formula & system & functional & result \\
\hline
[SiO(C3H4O3)(OH)2]2− in water & tetrahedral, singlet, ligand bound by 1 alcohol O; ligand, in any protonation state: L-lactate & ωB97M-V/SMD//B3LYP-D4 with no outer waters & Wiberg bond order from Si to the ligand's alcohol O 0.63; Wiberg bond order from Si to oxo 1.10; lowest Wiberg bond order from Si to hydroxide 0.67; highest Wiberg bond order from Si to hydroxide 0.69 \\
aqueous [Si(C6H6O7)(OH)3]⁻ ion & trigonal bipyramidal, singlet, ligand bound by 1 alcohol O and 1 carboxyl O, protonated at carboxyl O ×2; ligand, in any protonation state: citrate & ωB97M-V/SMD//B3LYP-D4 with no outer waters & Wiberg bond order from Si to the ligand's alcohol O 0.60; Wiberg bond order from Si to the ligand's carboxyl O 0.41; lowest Wiberg bond order from Si to hydroxide 0.62; highest Wiberg bond order from Si to hydroxide 0.70 \\
[Si(C6H6O7)(OH)2(H2O)] in water & trigonal bipyramidal, singlet, ligand bound by 1 alcohol O and 1 carboxyl O, protonated at carboxyl O ×2; ligand, in any protonation state: citrate & ωB97M-V/SMD//B3LYP-D4 with no outer waters & Wiberg bond order from Si to the ligand's alcohol O 0.64; Wiberg bond order from Si to the ligand's carboxyl O 0.51; lowest Wiberg bond order from Si to hydroxide 0.74; highest Wiberg bond order from Si to hydroxide 0.75; Wiberg bond order from Si to water 0.37 \\